DFT results

At the transition-state theory on r2SCAN+rVV10 level, the reaction Mo(C6H6)2 → Mo(C6H6)* + C6H6* on bare Cu(111) (0.88 nm² cell, gas at 10 Pa) (remark: this method missed its lab check on sticking probabilities; a by-product's leaving isn't counted; a lower path may exist; a structure isn't fully relaxed; crowded by its periodic images; the product can fall back, so it assumes a further step that takes 1 s; with estimated vibrations) shows a log10 of the net rate per site in s⁻¹, ignoring competing reactions (150 °C) of -3.2, a log10 of the net rate per site in s⁻¹, ignoring competing reactions (250 °C) of -2.2, a log10 of the net rate per site in s⁻¹, ignoring competing reactions (350 °C) of -2.5 and a log10 of the net rate per site in s⁻¹, ignoring competing reactions (450 °C) of -3.6.
At the transition-state theory on optB88-vdW//r2SCAN+rVV10 level, the reaction Hf(NMe2)4 → C8H23HfN4* + H* (by C-H scission; Hf(NMe2)4 = tetrakis(dimethylamido)hafnium) at a full inhibitor layer of CF3C2H4SH (bound by CF3C2H4SH → C3H4SF3* + ½ H2; 5.7 per nm²), less one molecule per cell, on bare Ru(0001) (1.57 nm² cell, gas at 10 Pa) (remark: not checked against measurements; a product has no bond to the surface, and might desorb; an unconfirmed saddle; assumes that the H is carried off; the reference layer relaxed to a lower form; with estimated vibrations) shows a log10 of the net rate per site in s⁻¹, ignoring competing reactions (150 °C) of -16.8, a log10 of the net rate per site in s⁻¹, ignoring competing reactions (250 °C) of -14.8 and a log10 of the net rate per site in s⁻¹, ignoring competing reactions (350 °C) of -13.5.